compound; symmetry; system; theory; remark; result
Mg₃Pd₁₂Al; P4/mmm; neutral Mg vacancy defect (VMg) (site 1 of 2), cell size N_atoms = 32; r2SCAN+rVV10; -; density of states within about 0.4 eV of the Fermi level 0.810 states/eV per atom
Ta₂N (ditantalum nitride); P3̄1m; Ta-site Pb (PbTa), sublattice concentration 1/18; mBEEF; doubtful: it includes the strain energy of another functional's geometry; substitution energy 4.81 eV
TaW₂; I4/mmm; W-site Mo (MoW), sublattice concentration 1/18; r2SCAN+SOC; -; density of states within about 0.4 eV of the Fermi level 0.432 states/eV per atom
CaPd₂Sb(1 1 0) surface; Pnma; thickness t = 7.8 Å; DFT-LDA; -; density of states within about 0.2 eV of the Fermi level 0.581 states/eV per atom
YSc₂Al(1 1 0) surface; P4mm; thickness t = 11.7 Å; HSE06 hybrid DFT; doubtful: it includes the strain energy of another functional's geometry; surface energy 1.09 J/m2
Mg₂Pt₃Pd₈; P1̄; neutral Pd vacancy defect (VPd) (next to 2 Mg, 8 Pd and 2 Pt), 26-atom cell, chemical potentials of the pure elements; HSE06 hybrid DFT; doubtful: it includes the strain energy of another functional's geometry; formation energy 1.25 eV
Mg₂Rh(0 0 1) surface; Cmcm; thickness t = 13.4 Å; HSE06 hybrid DFT; doubtful: it includes the strain energy of another functional's geometry; surface energy 0.84 J/m2
ZrAu2Al; Fm-3m; Ti substituting for Zr, 1 in 8; r2SCAN meta-GGA; -; substitution energy 0.43 eV
Al2B3P4As; R3m; -; DFT (PBEsol); without LO-TO splitting; highest zone-center phonon 754 cm-1
Cu₃In; I4/mmm; -; HSE06 hybrid DFT; -; density of states within about 0.2 eV of the Fermi level 0.219 states/eV per atom
TaW₄Mo(101̄0) surface; P3̄m1; thickness t = 11.7 Å; MS0; -; density of states within about 0.2 eV of the Fermi level 0.648 states/eV per atom
MgZr₂; C2/m; -; DFT (PBEsol); doubtful: it relaxed to a cell whose proportions differ from the given one's by over 8%; formation energy 0.04 eV/atom
Na₂TlPS₄(1 0 0) surface; I4̄2m; thickness t = 7.0 Å; HSE06 hybrid DFT; -; "mean distance to the nearest neighbour 2.348 Å; distance between the film's outermost nuclei 6.220 Å; shortest distance between two atoms 2.021 Å"
Sr₃Al₂Ge₄; C2/m; Al-site Tl (TlAl), sublattice concentration 1/6; r2SCAN meta-GGA; -; "lattice constant a 12.79 Å; lattice constant b 4.196 Å; lattice constant c 8.997 Å; mean distance from the doped site to its 4 nearest neighbours 2.779 Å; change in volume per atom 1.964 %"
MgZn2-type Mg₂Eu(101̄0) surface; -; thickness t = 16.2 Å; HSE06 hybrid DFT; -; "density of states within about 0.2 eV of the Fermi level 0.625 states/eV per atom; spin polarisation near the Fermi level -6.89 %; largest spin moment on one atom 7.188 μB"
TaNbMo₂P₄; P3m1; neutral Nb self-interstitial (Nbᵢ), 48-atom cell, chemical potentials of the pure elements; DFT (PBEsol); doubtful: a label or description may not fit the structure that was computed; formation energy 5.69 eV
Si2N2O; Cmc21; Rh substituting for Si, 1 in 12; MS-B86bl; -; "net spin moment of the cell 1 μB; largest spin moment on one atom 0.535 μB"
ordered Hf₀.₇₅Ti₀.₂₅S₂; R3̄m; ultrathin sheet, 1-layer-thick film; r2SCAN+D3(BJ); -; formation energy -1.72 eV/atom
Hf2ZrTi2S10; C2/m; -; HSE06+D3(BJ); -; theoretical band gap 1.20 eV
Sc₂NiGa(1 1 0) surface; P4/mmm; thickness t = 4.5 Å; r2SCAN+rVV10; -; density of states within about 0.2 eV of the Fermi level 1.230 states/eV per atom
In₄Ga₄As₅Sb₃; Amm2; Sb-site Ge (GeSb) (site 2 of 2), sublattice concentration 1/6; DFT (PBEsol); -; substitution energy 0.42 eV
Ba₂GeNAs(0 1 0) surface; P2₁/m; thickness t = 4.2 Å; HSE06 hybrid DFT; -; electron affinity 2.07 eV
MgPd₅Ag₄(1 0 1) surface; P4/mmm; thickness t = 12.3 Å; DFT (PBEsol); -; surface energy 1.62 J/m2
Sc₂Pd₂Sn; R3̄m; -; r2SCAN meta-GGA; -; "lattice constant a 4.619 Å; lattice constant c 14.87 Å; density 7.643 g/cm³; mean distance to the nearest neighbour 2.769 Å; shortest distance between two atoms 2.740 Å"